First-principles data

In at the Σ17 (530)[001] symmetric tilt boundary in bcc Mo, substituting for Mo 2.6 Å from the boundary plane, one solute atom per 0.87 nm²
functional: DFT (r2SCAN)
remark: this method missed its lab check
segregation energy relative to a substitutional site in bulk Mo (negative = favorable segregation): 0.09 eV

Hf segregant at the Ta-terminated Mo(110)/WC-type TaN(0001) coincidence interface, substituting on the most compressed Mo site, one solute atom per 1.05 nm², matched at 15:14 surface cells, rotated by 0.4°, TaN strained by 1.4% and -0.7%
functional: DFT (r2SCAN)
remark: not checked against measurements; an idealized interface, with no sites tried inside the TaN
segregation energy relative to a substitutional site in bulk Mo (negative = favorable segregation): 0.09 eV

palladium at the coincidence boundary joining the (110) planes of molybdenum and body-centred cubic tantalum, one solute atom per 0.63 nm², matched at 9:8 surface cells, rotated by 19.5°, Ta strained by 1.1% and 1.1%
functional: DFT-PBEsol
remark: not checked against measurements; an idealized interface, with no sites tried inside the Ta; an atom of the conductor has entered the other material
energy change on moving the solute from a substitutional site in bulk Mo to the most stable segregation site: -1.06 eV